- amorphous InGaZnO₄ (a-InGaZnO₄), In atom (neighbours O at 2.09, 2.09, 2.14 and 2.30 Å; H at 1.84 Å; nearest metal Ga at 3.14 Å; 1.84 Å from the defect) at an O vacancy holding one H (charge -1; as H on metal; the missing O was bonded to 1 In, 2 Ga and 1 Zn; nearest metals Ga at 2.0 Å, Zn at 2.0 Å, Ga at 2.2 Å, In at 2.4 Å and Zn at 3.3 Å): r²SCAN (remark: such values missed their lab check, which had only other elements; a learned potential made the glass; it may ionize in a larger cell; metals trap two of the electrons, and in HSE06 such forms are almost never as stable as charge +1) quadrupole coupling C_Q of ¹¹⁵In -166 MHz, field-gradient asymmetry η 0.78